Fe3Si4 (C2/m), (010) surface, 3.6 Å film by LDA+SOC (remark: doubtful: it includes the strain energy of another functional's geometry) => surface energy 2.26 J/m2
(010)-oriented LaYPt2 surface (No. 38), 5.7 Å thick layer by r2SCAN+D3(BJ)-ATM => surface energy 1.48 J/m2
(101)-oriented Co2CuAl3 surface (No. 123), 13.4 Å thick layer by DFT (LDA) (remark: doubtful: it includes the strain energy of another functional's geometry) => surface energy 2.84 J/m2
MoNi3 (Pmmn), (001) surface, 8.8 Å film by hybrid DFT (HSE06) (remark: doubtful: it includes the strain energy of another functional's geometry) => surface energy 2.91 J/m2
(010)-oriented YNiZn3 surface (No. 11), 8.0 Å thick layer by DFT-PBEsol => surface energy 1.36 J/m2
(110)-oriented Fe3RhCo2 surface (No. 123), 8.1 Å thick layer by hybrid DFT (HSE06) (remark: doubtful: it includes the strain energy of another functional's geometry) => surface energy 2.43 J/m2
(001)-oriented BaIrP surface (No. 64), 11.5 Å thick layer by r2SCAN+SOC (remark: doubtful: it includes the strain energy of another functional's geometry) => surface energy 1.40 J/m2
Na2TiNi2S4 (C2/m), (010) surface, 5.2 Å film by DFT-PBEsol => surface energy 0.88 J/m2
(100)-oriented TaRhNiZn surface (No. 119), 5.8 Å thick layer by WC => surface energy 2.79 J/m2
(010)-oriented Mg2Ir3Zn3 surface (No. 38), 11.8 Å thick layer by MACE-MPA-0 (machine-learned potential) => surface energy 1.30 J/m2
(11-20)-oriented InGa3PAs3 surface (No. 160), 6.1 Å thick layer by AM05 (remark: doubtful: it includes the strain energy of another functional's geometry) => surface energy 0.61 J/m2
(001)-oriented Na4TlI5 surface (No. 71), 11.5 Å thick layer by DFT-PBEsol => surface energy 0.24 J/m2